First-principles data

We ran DFT-r2SCAN on monoclinic CuSn(PO4)2 (P2_1/m, No. 11) and found that its nearest neighbours (P–O) is 1.50 Å, its nearest neighbours (Cu–O) is 1.88 Å and its nearest neighbours (Sn–O) is 2.01 Å.